DFT results

hybrid DFT (HSE06) run on Cs₂LiAcBr₆ (Fm3̄m) finished: calculated electronic band gap = 5.55 eV